According to r2SCAN+U, CrVMoO<sub>6</sub> (chromium vanadium molybdenum oxide) [P4<sub>2</sub>nm, #102] has a hole mass (in the ab plane) of 2.4 m_e and a hole mass (along c) of 3.4 m_e.

According to DFT-r2SCAN, CePd2Zn3 [P6/mmm, hexagonal] has a nearest neighbours (Pd–Zn) of 2.64 Å and a nearest neighbours (Ce–Pd) of 3.09 Å.

According to DFT-r2SCAN, intermetallic BaPdCu<sub>2</sub> [R3m, #160] has a plasma frequency of 4.82 eV, a rms Fermi velocity of 6.68 ×10⁵ m/s, a resistivity times mean free path of 15.0 ×10⁻¹⁶ Ω m², a lowest plasma frequency of 3.11 eV, a highest plasma frequency of 5.48 eV and a resistivity times mean free path along best axis of 12.0 ×10⁻¹⁶ Ω m².

According to DFT-r2SCAN, LaNi<sub>6</sub>Si<sub>4</sub> (lanthanum nickel silicide) [P-6m2, #187] has a states at the Fermi level of 0.54 per eV per atom.

According to DFT-r2SCAN, ScMn<sub>6</sub>Sn<sub>4</sub>Ge<sub>2</sub> (scandium manganese tin germanide) [P6/mmm, #191] has a states at Fermi level with spin-orbit coupling of 0.55 per eV per atom.

At the DFT-r2SCAN level, ordered Cd<sub>0.5</sub>Zn<sub>0.5</sub>S [Cm, #8] shows an elastic constant (C11) of 115 GPa, an elastic constant (C12) of 40.0 GPa, an elastic constant (C13) of 51.6 GPa, an elastic constant (C22) of 106 GPa, an elastic constant (C23) of 54.8 GPa and an elastic constant (C33) of 104 GPa.

At the DFT-r2SCAN level, PdP<sub>2</sub>O<sub>7</sub> [P2<sub>1</sub>/c, #14] shows a hole mass (along [101]) of 1.8 m_e, a hole mass (along b) of 3.4 m_e and a hole mass (at 16° from [10−1]) of 4.1 m_e.

At the r2SCAN shifted to the HSE06 gap level, Na<sub>2</sub>PbSnF<sub>6</sub> (sodium lead tin fluoride) [R3, #146] shows a refractive index at long wavelengths of 1.67, an electronic permittivity of 2.78, a refractive index at 589 nm of 1.70, a birefringence at long wavelengths of 0.003, a birefringence at 589 nm of 0.006 and a Abbe number of 28.